DFT results

When the fcc Al Σ5(001) twist GB with Cu solute (substituting for Al, 2.51 solute atoms per nm²) is calculated with DFT-r2SCAN (remark: the solute changed the boundary's structure), the shortest copper-aluminum distance is 2.51 Å and the normal expansion relative to the clean grain boundary is -0.05 Å.